{"formula": "(-111) face of bare monoclinic ZrO2", "case": "ordered monolayer of the phosphonic acid C6H6F9O3P (R-PO(OH)2 → RPO3H* + H*, R = 1H,1H,2H,2H-perfluorohexyl, H* on a surface anion), 3.38 molecules per nm², 3 per cell", "xc": "rev-vdW-DF2", "remark": "this kind of calculation missed its lab check; such tilts were far too large", "mean tilt of the tails from the surface normal [degrees]": 39.7}
{"formula": "bare CoSi2(111), ending in a Si-Co-Si trilayer", "case": "ordered monolayer of the phosphonic acid C4H11O3P (R-PO(OH)2 → RPO3H* + ½ H2, R = butyl), 4.1 molecules per nm², 2 per cell", "xc": "rev-vdW-DF2", "remark": "this kind of calculation missed its lab check; such tilts were far too large; a packing that reacted further is lower, so the layer may not last", "mean tilt of the tails from the surface normal [degrees]": 34}
{"formula": "pristine (110) facet of Ta", "case": "ordered monolayer of the carboxylic acid C8H8O2 (R-COOH → RCOO* + ½ H2, R = benzyl), 5.21 molecules per nm², 2 per cell", "xc": "rev-vdW-DF2", "remark": "this kind of calculation missed its lab check; such tilts were far too large; a carboxylate has bent over, and binds through its carbon too", "mean tilt of the tails from the surface normal [degrees]": 25.5}
{"formula": "pristine (111) facet of Pd", "case": "ordered monolayer of the phosphonic acid C6H7O3P (R-PO(OH)2 → RPO3H* + ½ H2, R = phenyl), 5.09 molecules per nm², 2 per cell", "xc": "rev-vdW-DF2", "remark": "this kind of calculation missed its lab check; r2SCAN+rVV10's magnetism here may be an artefact; such tilts were far too large; without spin, though the layer may be magnetic", "mean tilt of the tails from the surface normal [degrees]": 8}
{"formula": "pristine (111) facet of Ir", "case": "ordered monolayer of the thiol C11H24S (R-SH → RS* + ½ H2, R = undecyl), 4.49 molecules per nm², 2 per cell", "xc": "rev-vdW-DF2", "remark": "this kind of calculation missed its lab check; such tilts were far too large", "mean tilt of the tails from the surface normal [degrees]": 37.5}
{"formula": "pristine (110) facet of Nb", "case": "ordered monolayer of the thiol C12H26S (R-SH → RS* + ½ H2, R = dodecyl), 5.21 molecules per nm², 2 per cell", "xc": "rev-vdW-DF2", "remark": "this kind of calculation missed its lab check; such tilts were far too large", "mean tilt of the tails from the surface normal [degrees]": 25}
{"formula": "pristine (111) facet of Ni", "case": "ordered monolayer of C6H6O (R-OH → RO* + ½ H2, R = phenyl), 4.81 molecules per nm², 2 per cell", "xc": "rev-vdW-DF2", "remark": "this kind of calculation missed its lab check; such tilts were far too large", "mean tilt of the tails from the surface normal [degrees]": 9.5}
{"formula": "pristine (0001) facet of Re", "case": "ordered monolayer of the thiol C6H6S (R-SH → RS* + ½ H2, R = phenyl), 4.36 molecules per nm², 2 per cell", "xc": "rev-vdW-DF2", "remark": "this kind of calculation missed its lab check; such tilts were far too large", "mean tilt of the tails from the surface normal [degrees]": 29}
{"formula": "clean ZrN(100)", "case": "ordered monolayer of the amine C8H19N (R-NH2 → RNH2*, R = octyl), 3.82 molecules per nm², 2 per cell", "xc": "rev-vdW-DF2", "remark": "this kind of calculation missed its lab check; such tilts were far too large", "mean tilt of the tails from the surface normal [degrees]": 50}
{"formula": "bare wurtzite ZnO(10-10)", "case": "ordered monolayer of the thiol C11H25NS (R-SH → RS* + H*, R = 11-aminoundecyl, H* on a surface anion), 3.98 molecules per nm², 2 per cell", "xc": "rev-vdW-DF2", "remark": "this kind of calculation missed its lab check; such tilts were far too large", "mean tilt of the tails from the surface normal [degrees]": 46}
{"formula": "pristine (110) facet of Mo", "case": "ordered monolayer of the alcohol C8H18O (R-OH → RO* + ½ H2, R = octyl), 4.09 molecules per nm², 2 per cell", "xc": "rev-vdW-DF2", "remark": "this kind of calculation missed its lab check; such tilts were far too large", "mean tilt of the tails from the surface normal [degrees]": 42}
{"formula": "clean NiAl(110)", "case": "ordered monolayer of the phosphonic acid C10H6F17O3P (R-PO(OH)2 → RPO3* + H2, R = 1H,1H,2H,2H-perfluorodecyl), 3.46 molecules per nm², 2 per cell", "xc": "rev-vdW-DF2", "remark": "this kind of calculation missed its lab check; such tilts were far too large", "mean tilt of the tails from the surface normal [degrees]": 36}
{"formula": "clean RuO2(110)", "case": "ordered monolayer of the amine C8H19N (R-NH2 → RNH2*, R = octyl), 5.1 molecules per nm², 2 per cell", "xc": "rev-vdW-DF2", "remark": "this kind of calculation missed its lab check; r2SCAN+rVV10's magnetism here may be an artefact; such tilts were far too large; without spin, though the layer may be magnetic", "mean tilt of the tails from the surface normal [degrees]": 19.5}
{"formula": "bare GeO2(110) in the rutile structure", "case": "ordered monolayer of the carboxylic acid C11H5F17O2 (R-COOH → RCOO* + H*, R = 1H,1H,2H,2H-perfluorodecyl, H* on a surface anion), 3.74 molecules per nm², 2 per cell", "xc": "rev-vdW-DF2", "remark": "this kind of calculation missed its lab check; sensitive to the slab's thickness; such tilts were far too large", "mean tilt of the tails from the surface normal [degrees]": 11}
{"formula": "pristine (111) facet of Rh", "case": "ordered monolayer of the sulfonic acid C18H38O3S (R-SO3H → RSO3* + ½ H2, R = octadecyl), 4.6 molecules per nm², 2 per cell", "xc": "rev-vdW-DF2", "remark": "this kind of calculation missed its lab check; such tilts were far too large", "mean tilt of the tails from the surface normal [degrees]": 39.5}
{"formula": "bare TiO2(110) in the rutile structure", "case": "ordered monolayer of the amine C10H6F17N (R-NH2 → RNH2*, R = 1H,1H,2H,2H-perfluorodecyl), 2.09 molecules per nm², 2 per cell", "xc": "rev-vdW-DF2", "remark": "this kind of calculation missed its lab check; sensitive to the slab's thickness; such tilts were far too large", "mean tilt of the tails from the surface normal [degrees]": 58.5}
{"formula": "bare GaN(10-10)", "case": "ordered monolayer of C6H6O (R-OH → RO* + H*, R = phenyl, H* on a surface anion), 4.06 molecules per nm², 2 per cell", "xc": "rev-vdW-DF2", "remark": "this kind of calculation missed its lab check; such tilts were far too large", "mean tilt of the tails from the surface normal [degrees]": 46.5}
{"formula": "bare tetragonal SrTiO3(001), SrO-ended", "case": "ordered monolayer of the sulfonic acid C18H38O3S (R-SO3H → RSO3* + H*, R = octadecyl, H* on a surface anion), 4.95 molecules per nm², 3 per cell", "xc": "rev-vdW-DF2", "remark": "this kind of calculation missed its lab check; such tilts were far too large", "mean tilt of the tails from the surface normal [degrees]": 31}
{"formula": "pristine (0001) facet of Ti", "case": "ordered monolayer of the phosphonic acid C4H11O3P (R-PO(OH)2 → RPO3H* + ½ H2, R = butyl), 3.85 molecules per nm², 2 per cell", "xc": "rev-vdW-DF2", "remark": "this kind of calculation missed its lab check; r2SCAN+rVV10's magnetism here may be an artefact; such tilts were far too large; without spin, though the layer may be magnetic", "mean tilt of the tails from the surface normal [degrees]": 35}
{"formula": "hydroxyl-terminated α-Al2O3(0001) (bridging OH, 15.3 nm⁻²)", "case": "ordered monolayer of the aminosilane C15H36N2Si (O-H* + R-SiMe2(NMe2) → O-SiMe2R* + HNMe2, R = 11-aminoundecyl), 3.41 molecules per nm², 2 per cell", "xc": "rev-vdW-DF2", "remark": "this kind of calculation missed its lab check; such tilts were far too large", "mean tilt of the tails from the surface normal [degrees]": 45.5}
{"formula": "bare Al(111)", "case": "ordered monolayer of the sulfonic acid C6H6O3S (R-SO3H → RSO3* + ½ H2, R = phenyl), 4.15 molecules per nm², 2 per cell", "xc": "rev-vdW-DF2", "remark": "this kind of calculation missed its lab check; such tilts were far too large", "mean tilt of the tails from the surface normal [degrees]": 22.5}
{"formula": "clean TiN(100)", "case": "ordered monolayer of the thiol C7H8S (R-SH → RS* + ½ H2, R = benzyl), 3.2 molecules per nm², 2 per cell", "xc": "rev-vdW-DF2", "remark": "this kind of calculation missed its lab check; such tilts were far too large", "mean tilt of the tails from the surface normal [degrees]": 53}
{"formula": "bare SnO2(110) in the rutile structure", "case": "ordered monolayer of the carboxylic acid C9H18O2 (R-COOH → RCOO* + H*, R = octyl, H* on a surface anion), 4.66 molecules per nm², 2 per cell", "xc": "rev-vdW-DF2", "remark": "this kind of calculation missed its lab check; sensitive to the slab's thickness; such tilts were far too large; not every molecule is bonded to the surface; protons moved, so the layer isn't quite the equation's product", "mean tilt of the tails from the surface normal [degrees]": 39}
{"formula": "4H-SiC(0001) with one OH on every top-layer Si atom", "case": "ordered monolayer of the silanetriol C6H8O3Si (O-H* + R-Si(OH)3 → O-Si(OH)2R* + H2O, R = phenyl), 4.88 molecules per nm², 2 per cell", "xc": "rev-vdW-DF2", "remark": "this kind of calculation missed its lab check; on the hexagonally stacked one of this polytype's two terraces; such tilts were far too large; the silanes aren't cross-linked", "mean tilt of the tails from the surface normal [degrees]": 17}